Simulation summary

Within PBEsol, tetragonal gadolinium oxytelluride (I4/mmm) is found to have a lowest optical phonon frequency at Γ (imaginary shown as negative) of 69.81 cm-1. Within PBE, A15 Ta3Si (-3% uniaxial strain along [110]) is found to have an atomic volume of 16.7 Å³/atom. cubic Mn3Ge (Pm-3m) was studied in PBE, where its magnetization M equals 1.31 μB per atom. Measurements on Mn3Ge (D0_22, I4/mmm) find a saturation moment per atom of 0.23 μB (298 K, composition Mn3.4Ge). Within GW (G₀W₀@PBE), WMoSe2Te2 (P3m1) (remark: doubtful) is found to have a calculated minimum direct band gap of 1.587 eV. Within SevenNet-l3i5 (machine-learned potential), orthorhombic Hf3ZrN2 (Amm2) (-1.5% biaxial strain in the (100) plane) is found to have a strain energy of 6.376 meV atom⁻¹ and a mean in-plane stress σ_∥ (positive = tensile) of -4.358 GPa. alpha-lead monoxide (P4/nmm) was studied in PBE, where its electron band mass equals 0.32 m_0. Within WC, VW (Cmmm) is found to have a D(E) averaged from about 0.2 eV below to about 0.2 eV above E_F of 0.912 states/eV per atom and a mean Fermi speed of 4.894 10⁵ m/s. monoclinic Ge2SiN4 (P21/m) (+0.75% biaxial strain in the (001) plane) was studied in SevenNet-l3i5 (machine-learned potential), where its atomic volume equals 12.1 Å³/atom. rhombohedral Sb (R-3m) (-2.4% uniaxial strain along [0001]) was studied in PBEsol (remark: doubtful: the k-mesh, or the interpolation on it, may be too coarse), where its D(E) averaged from about 0.2 eV below to about 0.2 eV above E_F equals 0.081 states/eV per atom. orthorhombic Pb2TiSnO6 (Pmm2) (+1.5% biaxial strain in the (100) plane) was studied in PBE, where its atomic volume equals 14.1 Å³/atom. Within PBE+D4, cubic LAO (remark: doubtful) is found to have a reciprocal of the direction-averaged inverse hole effective mass of 0.905 m_0. Within PBE, rhombohedral Sc4InN5 (R-3m) (+1.6% biaxial strain in the (0001) plane) is found to have an ε_zz (z normal to the (0001) plane) of -0.734 %. Within PBE, trigonal Ru3Cu2 (P-3m1) is found to have a calculated electronic band gap of 0.00 eV. orthorhombic NbMnP (Pnma) was studied in MACE-MPA-0 (machine-learned potential), where its atomic volume equals 13.2 Å³/atom. cubic TaCo2 (Fd-3m) was studied in PBEsol, where its D(E) averaged from about 0.2 eV below to about 0.2 eV above E_F equals 1.399 states/eV per atom, its spin polarization near E_F equals -16.28 % and its highest spin moment of any atom equals 0.305 μ_B. Within PBE0, tetragonal manganese dioxide (P42nm) is found to have a calculated electronic band gap of 3.04 eV. When MnO2 (phase not stated) is measured, the band gap is 0.25 eV.